First-principles data

Compound & Symmetry & Case & Functional & Remark & net spin magnetic moment per cell [Bohr magnetons] & Maximum spin magnetic moment on a single atom [Bohr magnetons] \\
\hline
rhombohedral Fe1 O6 Rb2 Se2 & R-3m, #166 & neutral oxygen self-interstitial, 44-atom cell & vdW-DF-cx & - & 18 & 3.861 \\
Ga4TeS3 & P3m1 & neutral Te-on-Ga antisite (site 4 of 4), 32-atom cell & DSH & - & 1 & 0.232 \\
tetragonal Ca1 N1 O2 Ta1 & I4/mcm, #140 & tungsten atom occupying a tantalum lattice site, 1 in 8 & r2SCAN & doubtful & 0.484 & 0.236 \\
scheelite-type scandium vanadate & - & gallium atom occupying a vanadium lattice site, 1 in 8 & r2SCAN & - & 2 & 0.308 \\
tetragonal Cs5 F4 H1 & I4/m, #87 & neutral hydrogen self-interstitial, 30-atom cell & PBEsol & - & 1 & 0.031 \\
tetragonal Ba1 Fe1 La2 S5 & I4/mcm, #140 & neutral iron vacancy, 36-atom cell & r2SCAN+rVV10 & - & 14 & 3.581 \\
tetragonal ordered AlAs$_{0.2}$Sb$_{0.8}$ & I-4, #82 & neutral hydrogen interstitial, 40-atom cell & LDA & doubtful & 0.242 & 0.041 \\
NaLi4NBr2 & R-3m & neutral Li vacancy (6-fold site), 32-atom cell & r2SCAN & - & 1 & 0.405 \\